compound  symmetry  system  theory  remark  result
Ag1 Ba1 Sb1  P-6m2  -  r2SCAN+rVV10  -  crystallographic density Dx 6.46 g/cc; ΔE vs. competing phases 33 meV per atom; crystal binding energy relative to isolated atoms 3.62 eV/atom
In7 P5 S3  R3m  -  HSE06  -  theoretical electronic band gap 1.5 eV
ScIn3Se6  P-31m  -  r2SCAN+rVV10  -  average volume per atom 28 Å^3/atom
Co1 Ir1 Ti4  C2/m  -  r2SCAN  -  crystallographic density Dx 8.21 g/cc; ΔE vs. competing phases 24 meV per atom; crystal binding energy relative to isolated atoms 5.62 eV/atom; DOS at EF 0.64 per eV per atom
Al1 Mg1 N4 Nb1 W1(102)  Pbcm  -  r2SCAN  -  surface energy γ 2.6 J/m²
Co1 Mg1 Mo1  Pc  -  r2SCAN  -  formation enthalpy 0.1 eV/atom
Bi1 Pd2 Sr1(001)  Pmmn  -  r2SCAN+rVV10  -  E_vac − EF 2.5 eV
F2 Ru3 Se5  Pca21  -  r2SCAN+rVV10  -  theoretical smallest direct band-gap energy Eg,dir 0.44 eV
Al3 Bi1 Te3  R-3m  -  r2SCAN+rVV10  -  crystallographic density Dx 4.95 g/cc; ΔE vs. competing phases 29 meV per atom; crystal binding energy relative to isolated atoms 3.39 eV/atom
Fe2TiGa  Fm-3m  -  r2SCAN  -  net magnetic moment μ 0.2 Bohr magnetons per atom
Y2RuO5  P42/m  -  r2SCAN  -  average volume per atom 13 Å^3/atom
Ba1 Mn3 Se4  P3121  -  r2SCAN  -  crystallographic density Dx 4.23 g/cc; ΔE vs. competing phases 96 meV per atom; crystal binding energy relative to isolated atoms 3.95 eV/atom
Ba1 Cr2 O6 Re1  P6322  -  r2SCAN+U  -  theoretical smallest direct band-gap energy Eg,dir 2.17 eV
hexagonal dicobalt germanide  -  -  r2SCAN  -  average volume per atom 12 Å^3/atom
CsRb2In6  P4/mmm  -  r2SCAN  -  bulk elastic modulus 17 GPa
Mo1 Se3 Y1  P-1  -  r2SCAN+rVV10  -  crystallographic density Dx 6.27 g/cc; ΔE vs. competing phases 153 meV per atom; crystal binding energy relative to isolated atoms 4.97 eV/atom
GeNbTe2  P21/c  -  the learned potential PET-MAD, at its own relaxed structure and not DFT's  -  equilibrium volume predicted by a machine-learned interatomic potential 27.12 Å^3/atom; MLIP formation energy (MLIP-relaxed structures) -0.164 eV/atom; formation energy with respect to competing phases, with relaxations and energies from the same ML interatomic potential 318 meV per atom
In1 Te3 V1  R-3m  -  HSE06+D3  -  formation enthalpy -0.5 eV/atom
Mg1 Mo3 N6 V1  P-6c2  -  PBEsol  -  largest site-resolved magnetic moment 0.82 Bohr magnetons; magnetization 0.11 T; absolute value of the spin polarization at EF 98 %; energetic preference for ferromagnetism over the lowest-lying alternative ordering 17 meV per magnetic atom
Li2B4O7 (lithium tetraborate)  I41cd  -  r2SCAN  -  bulk elastic modulus 41 GPa
Ag1 F6 Fe1 Rb1  Imm2  -  r2SCAN+U  -  formation enthalpy -2.3 eV/atom
B2 Co2 O3 Se3  P3  -  r2SCAN+rVV10  -  net magnetic moment μ 0.0 Bohr magnetons per atom
Ba2GaO3  P-1  -  r2SCAN  -  crystallographic density Dx 5.38 g/cc; ΔE vs. competing phases 70 meV per atom; crystal binding energy relative to isolated atoms 5.05 eV/atom
Pd3 Si5 Sr1  R3m  -  r2SCAN  -  net magnetic moment μ 0.0 Bohr magnetons per atom
Bi2 K1 O12 Os2 Sc1 Ti1  P1  -  HSE06  -  theoretical smallest direct band-gap energy Eg,dir 1.98 eV; crystallographic density Dx 7.57 g/cc
As2 Bi4 S3  Pnma  -  r2SCAN+rVV10  -  average volume per atom 28 Å^3/atom
Ti2O3 (titanium(III) oxide)  Fddd  -  r2SCAN  the magnetic order is undecided  largest site-resolved magnetic moment 0.37 Bohr magnetons; magnetization 0.15 T; absolute value of the spin polarization at EF 12 %; energetic preference for ferromagnetism over the lowest-lying alternative ordering 1 meV per magnetic atom
Cl2 F4 K2 Re1  P42/mnm  -  r2SCAN  -  average volume per atom 22 Å^3/atom
BaZn4O5  P21  -  r2SCAN  -  average volume per atom 14 Å^3/atom
Cu1 Ge1 Sc1(100)  F-43m  -  r2SCAN  -  E_vac − EF 3.7 eV
Ta4B27  P-3m1  no spin  r2SCAN  -  formation enthalpy -0.2 eV/atom
Cr1 Nb15 O13  P4/nmm  -  r2SCAN  -  net magnetic moment μ 0.0 Bohr magnetons per atom